* tetragonal lead mercury sulfide PbHgS2 (I-42d): r2SCANh computed minimum direct band gap 2.092 eV
* Sr4Cr2C (I41/amd): DFT-r2SCAN (remark: not the ground state) computed energy band gap 0.00 eV
* tetragonal Zr-Cr-Ag compound Zr2CrAg (P4/mmm), (001) in-plane biaxial strain of +2%: DFT-PBEsol density of states within about 0.2 eV of the Fermi energy 1.066 states/eV per atom, avg. Fermi velocity v_F 2.952 10⁵ m/s, mean in-plane stress (negative in compression) 1.599 GPa
* monoclinic Ni3AgSb2Bi (Cm), +1.5% strain along [001], no Poisson relaxation: PET-MAD-S 1.6 (machine-learned potential) elastic strain energy 1.838 meV/atom, axial stress under uniaxial loading (tensile positive) 2.191 GPa
* rhombohedral In2Ga3P4Sb (R3m): DFT-PBEsol volume 23.9 Å^3/atom
* cubic lithium scandium palladium germanide LiScPdGe (P-43m), ε_biax = -1.5% in the (111) plane, all other strains zero: EV93 computed energy band gap 0.00 eV
* monoclinic MoSSe (Pm): GFN1-xTB (tight binding) (remark: doubtful: it relaxed to a cell whose proportions differ from the given one's by over 8%) effective mass of electrons 0.87 mₑ
* trigonal WTi2S2Te4 (P3m1), lattice fixed to that of WMo2S2Te4: DFT (LDA) density of states within about 0.2 eV of the Fermi energy 0.778 states/eV per atom
* Ge2Bi2S5, sheet: DFT-HSE06 effective mass of electrons 0.16 mₑ
* cubic Co-Ru compound CoRu7 (Fm-3m): r2SCAN+rVV10 volume 13.1 Å^3/atom
* HfZr3Pb2As2 (P3m1), on the lattice of HfZr3Sb2As2: SevenNet-0 (machine-learned potential) bulk modulus K 114 GPa
* alpha-Bi2SeO5, (010) in-plane biaxial strain of +4.5%: HLE16 computed energy band gap 4.02 eV
* Sn3Si5C8 (P3m1), at 1 GPa: r2SCAN+rVV10 density of states within about 0.4 eV of the Fermi energy 0.170 states/eV per atom
* monoclinic lithium scandium indium telluride Li4Sc3InTe8 (C2/m): DFT-HSE06 computed energy band gap 0.53 eV
* orthorhombic titanium cobalt rhodium silicide TiCoRhSi (Cmmm): DFT-PBEsol volume 12.4 Å^3/atom
* monoclinic magnesium lead zinc telluride Mg2PbZnTe4 (Pm), +1.5% uniaxial strain parallel to [100]: DFT-PBEsol volume 33.1 Å^3/atom